Simulation summary

At the HSE06, of the electrons alone, at long wavelengths level, Ba(N3)F (P63/mmc) shows a birefringence magnitude of 0.317 and a refractive index of 1.565.
According to r²SCAN with the coupling to phonons, In3O2 (R-3m) (spin-orbit: if heavy) has a Sommerfeld coefficient γ (r2SCAN, SOC-corrected where applicable) of 3.42 mJ/(mol K²).
At the DFT-HSE06 level, Tb4Hf3O12 (P-1) (temperature: 300) shows a BTE-predicted c-direction phonon thermal conductivity κph at 300 K in HSE06 of 2.45 W/(m K).
According to DFT-r2SCAN, Ti5FeOs2O (P4/mmm) has a ΔEf of -1.05 eV atom⁻¹.
At the DFT-r2SCAN level, Mn11Ge9N20 (I-4) shows a B0 of 166 GPa.
According to Boltzmann equation in PET-OMat, on a structure that the potential relaxed and DFT didn't, Lu2CrSbO7 (C2/c) (temperature: 300) (remark: without scattering by spins) has a directionally averaged lattice contribution to the thermal conductivity at 300 K (MLFF + BTE) of 2.41 W/(m K), a largest principal value of the lattice thermal conductivity tensor at 300 K (machine learning interatomic potential, phonon BTE) of 2.64 W/(m K), a κL along the lowest-κ direction at 300 K (MLIP, BTE) of 2.28 W/(m K), an anisotropy factor κ_lat(max)/κ_lat(min) at T = 300 K from the BTE with MLIP force constants of 1.16, an average isotopically pure lattice thermal conductivity at 300 K (BTE, machine-learning potential) of 2.41 W/(m K) and an a-axis lattice thermal conductivity at 300 K (BTE, machine-learned potential) of 2.30 W/(m K).
At the DFT-r2SCAN level, RbGdHf2O6 (Cmc2_1) shows a ΔEf of -3.47 eV atom⁻¹.
At the DFT-PBEsol level, the (211) face of PdHgAs (I4/mmm) shows a vacuum work function of 4.65 eV.
According to DFT-HSE06, FeW6O12 (R3) has a calculated direct band gap of 1.67 eV and a calculated band gap including spin-orbit coupling of 1.61 eV.
At the DFT-r2SCAN level, Ba2IrH5 (I4mm) shows a ΔEf of -0.67 eV atom⁻¹.
At the Boltzmann equation in r²SCAN level, Cs2K2PdPtC4 (P4_12_12) (temperature: 300) shows an average lattice thermal conductivity at 300 K from the Boltzmann transport equation with r2SCAN of 1.58 W/(m K), a smallest principal value of the lattice thermal conductivity tensor at 300 K from the Boltzmann transport equation with r²SCAN of 0.42 W/(m K), an anisotropy factor κ_lat(max)/κ_lat(min) at T = 300 K from the BTE with the r2SCAN meta-GGA of 5.09, an average frequency-normalised phonon broadening at 300 K at the r2SCAN level of 4.0 % and a relative coherence contribution to the lattice thermal conductivity at 300 K (r2SCAN) of 29 %.
According to r²SCAN+U, RbAlV3O8 (Cm) has a shear modulus μ of 75 GPa and a Young's modulus of 195 GPa.
At the DFT-PBEsol level, CoAl2 (Fm-3m) shows a ΔEf of -0.28 eV atom⁻¹.
At the r²SCAN+rVV10 level, BPH4 (P212121) shows an average volume per atom of 10.6 Å3/atom.
At the DFT-r2SCAN level, K4AuO (Cmcm) shows a photon-energy span of the hyperbolic band of 0.00 eV, a chroma in the L*a*b* color space of 14, a CIE 1976 lightness (L*) of 35, an a* (redness/greenness) of 10, a CIE b* of 10 and a smallest principal value of ħω_p of 0.88 eV.
According to DFT-r2SCAN, the (110) face of CsAlO2 (cesium aluminate) (I4/mmm) has an E_surf of 0.77 J/m^2.